CaZnSn2 [P4/mmm] by PBEsol+D3(BJ) (remark: doubtful: it includes the strain energy of another functional's geometry) → formation energy from the elements -0.38 eV atom⁻¹